Calculated properties

1. amorphous HfO₂ bearing 6.7 OH groups per square nanometer, C atom (bonded to 3 H and C; one of 3 alike) of intact adsorbed tBuNH2, adsorption density 0.84 nm⁻²: PBEsol ΔSCF on r2SCAN+rVV10 geometries (remark: its lab check passed, but had no case like this; one small patch, and a learned potential made the glass) BE(C 1s) relative to E_vac of the surface prior to adsorption (single-line experimental calibration) 289.46 eV